{"compound": "gas-phase dissociative ionization e⁻ + SnCl(OMe) → SnCl⁺ + OCH3 + 2 e⁻", "method": "B2GP-PLYP-D3(BJ)//ωB97X-D3(BJ)", "remark": "not checked against measurements", "thermodynamic threshold (T = 0 K) [eV]": 10.63}
{"compound": "reaction BF3(NH3)(g) + e⁻ → BF2(NH3)⁺(g) + F(g) + 2e⁻", "method": "PBE0-D3(BJ)//ωB97X-D3(BJ)", "remark": "not checked against measurements; a structure keeps a stray imaginary mode", "thermodynamic threshold (T = 0 K) [eV]": 12.58}
{"compound": "the gas-phase dissociative electron attachment e⁻ + c-C4F8O → C4F7O (SMILES F[C]1OC(F)(F)C(F)(F)C1(F)F) + F⁻", "system": "parent molecule: octafluorotetrahydrofuran", "method": "ωB97M-V//ωB97X-D3(BJ)", "remark": "not checked against measurements", "thermodynamic threshold (T = 0 K) [eV]": 1.88}
{"compound": "reaction RuO2I(g) + e⁻ → RuO2⁺(g) + I(g) + 2e⁻", "method": "B2GP-PLYP-D3(BJ)//ωB97X-D3(BJ)", "remark": "not checked against measurements; includes a large, rough spin-orbit shift", "thermodynamic threshold (T = 0 K) [eV]": 12.61}
{"compound": "the gas-phase dissociative ionization e⁻ + GeCl2(PMe3) → GeCl(PMe3) + Cl⁺ + 2 e⁻", "method": "ωB97M-V//ωB97X-D3(BJ)", "remark": "not checked against measurements", "thermodynamic threshold (T = 0 K) [eV]": 17.00}
{"compound": "gas-phase dissociative electron attachment e⁻ + InMe(SH) → In(SH) + CH3⁻", "method": "r²SCAN-D4//ωB97X-D3(BJ)", "remark": "not checked against measurements", "thermodynamic threshold (T = 0 K) [eV]": 0.94}
{"compound": "the gas-phase ion-pair formation e⁻ + Sn(SMe)4 → Sn(SMe)3⁺ + SMe⁻ + e⁻", "method": "B2GP-PLYP-D3(BJ)//ωB97X-D3(BJ)", "remark": "not checked against measurements", "thermodynamic threshold (T = 0 K) [eV]": 7.58}
{"compound": "gas-phase dissociative electron attachment e⁻ + Ru(EtCp)Me(CO) → RuMe(CO)⁻ + EtCp", "method": "B2GP-PLYP-D3(BJ)//ωB97X-D3(BJ)", "remark": "not checked against measurements; a ground state's spin is unsure", "thermodynamic threshold (T = 0 K) [eV]": 2.88}
{"compound": "gas-phase ion-pair formation e⁻ + BCl2(NEtMe) → BCl2⁻ + NEtMe⁺ (rearranged) + e⁻", "method": "CCSD(T)//ωB97X-D3(BJ)", "remark": "not checked against measurements", "thermodynamic threshold (T = 0 K) [eV]": 9.17}
{"compound": "gas-phase ion-pair formation e⁻ + InH(OMe)2 → In(OMe)2⁺ + H⁻ + e⁻", "method": "CCSD(T)//ωB97X-D3(BJ)", "remark": "not checked against measurements", "thermodynamic threshold (T = 0 K) [eV]": 9.59}
{"compound": "the gas-phase dissociative ionization e⁻ + CFCl2I → CFClI⁺ + Cl + 2 e⁻", "method": "B2GP-PLYP-D3(BJ)//ωB97X-D3(BJ)", "remark": "this method's mean absolute error is over its lab check's limit", "thermodynamic threshold (T = 0 K) [eV]": 10.91}
{"compound": "gas-phase dissociative electron attachment e⁻ + WCl5(NEtMe) → WCl4(NEtMe) + Cl⁻", "method": "B2GP-PLYP-D3(BJ)//ωB97X-D3(BJ)", "remark": "not checked against measurements", "thermodynamic threshold (T = 0 K) [eV]": -1.04}